{"formula": "Zn-doped InAlP2 (P-4m2, 1.4×10²¹ cm⁻³, 12.5% of In sites substituted)", "case": "ordered alloy phase, periodic dopants in the neutral charge state, undoped r2SCAN lattice vectors, spin-orbit effects omitted", "xc": "TASK on r²SCAN geometries", "remark": "not checked against measurements", "separation above the conduction band edge of the valley at 0.21 of the way from Γ to Z, undoped host [eV]": 0.113, "variation with doping of Ec − E_CBM for the valley at 0.21 of the way from Γ to Z [eV]": -0.025, "Ec(R) − E_CBM in the undoped host [eV]": 0.117, "variation with doping of Ec,R − E_CBM [eV]": -0.020}
{"formula": "Cd-doped InAlP2 (P-4m2, 1.4×10²¹ cm⁻³, 12.5% of In sites substituted)", "case": "ordered alloy phase, periodic dopants in the neutral charge state, undoped r2SCAN lattice vectors, spin-orbit effects omitted", "xc": "r²SCAN", "remark": "not checked against measurements", "separation above the conduction band edge of the valley at 0.21 of the way from Γ to Z, undoped host [eV]": 0.133, "variation with doping of Ec − E_CBM for the valley at 0.21 of the way from Γ to Z [eV]": 0.004, "Ec(R) − E_CBM in the undoped host [eV]": 0.264, "variation with doping of Ec,R − E_CBM [eV]": 0.015}
{"formula": "Se-doped InAlP2 (P4̅m2), 1.56% Se_P, 3.4×10²⁰ cm⁻³", "case": "ordered alloy phase, periodic dopants in the neutral charge state, undoped r2SCAN lattice vectors, spin-orbit effects omitted", "xc": "LAK on r²SCAN geometries", "remark": "not checked against measurements", "separation above the conduction band edge of the valley at 0.21 of the way from Γ to Z, undoped host [eV]": 0.137, "variation with doping of Ec − E_CBM for the valley at 0.21 of the way from Γ to Z [eV]": 0.003, "Ec(R) − E_CBM in the undoped host [eV]": 0.323, "variation with doping of Ec,R − E_CBM [eV]": -0.006}